monoclinic ZrNF (P2₁/c, No. 14)
functional: r2SCAN
formation energy: -2.84 eV atom⁻¹